B₄Ru₅Sr₂ (#69) by r2SCAN → magnetization M 0.00 μB/atom
Cs3PbPu2O9 (Cm) by r2SCAN → magnetization M 0.07 μB/atom